We ran HISS + transition-state theory with a kT/h prefactor on a Si dangling bond (backed by two C and one N) near the interface of nitrided SiO2 on 4H-SiC(11-20) (0.6 Å into the 4H-SiC from interface 1, total charge 0, reaction: Si• + H2O → Si-OH + H) (remark: one path at one site in one model; an end point may not be fully relaxed; more than one step, with one saddle converged; not checked against measurements) and found that its log10 of the ZPE-corrected forward rate constant in s⁻¹ at 125 °C is 2.5, its log10 of the ZPE-corrected forward rate constant in s⁻¹ at 400 °C is 7.0, its common logarithm of the zero-point-corrected back-reaction rate in s⁻¹ at 125 °C is 0.0 and its common logarithm of the zero-point-corrected back-reaction rate in s⁻¹ at 400 °C is 5.5.

We ran RPBE on r2SCAN+rVV10 geometries on single potassium adatom on a suspended pristine graphene membrane (remark: not checked against measurements; assumes that the spin changes freely) and found that its through-sheet diffusion barrier from where the atom lands is 15.23 eV.